DFT results

Compound & Symmetry & System & Functional & Remark & Surface energy [J/m²] \\
\hline
Ag$_2$CdSiTe$_2$Se$_2$ & C2, no. 5 & (100) surface & r2SCAN+rVV10 & - & 0.34 \\
BaCa$_3$Te$_2$Se$_2$ & P4/nmm, no. 129 & (001) surface & r2SCAN+rVV10 & - & 0.38 \\
Ti$_3$Mo$_2$GeC$_4$ & P6$_3$/mmc, no. 194 & (10-13) surface & r²SCAN & - & 2.19 \\
La$_3$SiTe$_2$ & C2/c, no. 15 & (131) surface & r2SCAN+rVV10 & - & 0.67 \\
lanthanum gallium oxide La$_4$Ga$_6$O$_{15}$ & Ima2, no. 46 & (310) surface & r²SCAN & - & 1.28 \\
intermetallic ScZrAgGa & F-43m, no. 216 & (331) surface & r²SCAN & - & 1.49 \\
gallium niobium nitride Ga$_2$Nb$_5$N$_4$ & P-6m2, no. 187 & (20-21) surface & r²SCAN & - & 2.02 \\
NaTl$_3$Ag$_2$Mg$_2$Hg$_2$S$_{10}$ & C222, no. 21 & (011) surface & r²SCAN & - & 0.38 \\
aluminum zirconium nitride AlZr$_3$N$_2$ & P6$_3$/mmc, no. 194 & (10-10) surface & r²SCAN & - & 1.65 \\
calcium magnesium cadmium sulfide CaMgCd$_2$S$_4$ & Pc, no. 7 & (110) surface & r²SCAN & - & 0.49 \\
W$_2$Mo$_2$C$_3$O$_2$ & R-3m, no. 166 & (11-20) surface & r²SCAN & - & 3.37 \\
monoclinic WO2 & P21/c & (11-2) surface & r2SCAN+U & - & 1.56 \\
intermetallic NiCuBi$_2$ & P-3m1, no. 164 & (02-21) surface, non-spin-polarized & r²SCAN & - & 0.71 \\
MgAl6SiAs8 & Pmn21 & (100) surface & r²SCAN & - & 0.73 \\
Ag$_2$BiBrF$_4$ & C2/m, no. 12 & (001) surface & r²SCAN & may be polar & 0.97 \\
LaTiSbO$_6$ & P312, no. 149 & (11-22) surface & r²SCAN & - & 1.04 \\
V3O & C2/m & (010) surface & r²SCAN & - & 2.27 \\
lanthanum aluminum carbide La$_3$AlC & Imma, no. 74 & (011) surface & r²SCAN & - & 0.83 \\
Zr$_9$C$_6$As$_4$ & C2/m, no. 12 & (11-2) surface & r²SCAN & - & 1.62 \\
Sc2ZrN3 & P63/mmc & (10-10) surface & r²SCAN & - & 1.74 \\
gadolinium nickel oxide GdNi$_7$O$_{12}$ & Im-3, no. 204 & (110) surface & r²SCAN & - & 1.79 \\
barium copper oxide BaCu$_2$O$_2$ & I4$_1$/amd, no. 141 & (100) surface & r2SCAN+rVV10 & may be polar & 1.01 \\
titanium gold nitride Ti$_4$Au$_4$N$_3$ & R-3m, no. 166 & (0001) surface & r²SCAN & - & 0.82 \\
manganese cobalt antimonide Mn$_8$Co$_{13}$Sb$_8$ & F-43m, no. 216 & (111) surface & r²SCAN & - & 1.64 \\
La$_2$SiO$_4$Te & Pbcm, no. 57 & (001) surface & r²SCAN & - & 0.72 \\
Ca3Ga2Te2O12 & I-42d & (110) surface & r²SCAN & may be polar & 1.14 \\
Li8Sn11RuBr32 & P1 & (010) surface & r²SCAN & - & 0.13 \\
cobalt platinum oxide CoPt$_2$O & C2/m, no. 12 & (111) surface & r²SCAN & - & 1.37 \\
Mg2TiSn2Se8 & P212121 & (011) surface & r²SCAN & - & 0.33 \\
Ac3AlO6 & Cmc21 & (110) surface & r²SCAN & - & 0.84 \\
Na$_2$SnGeP$_2$ & Pm, no. 6 & (001) surface & r2SCAN+rVV10 & may be polar & 0.58 \\
AlB2-type ZrB2 & P6/mmm & (11-20) surface & r²SCAN & - & 3.58 \\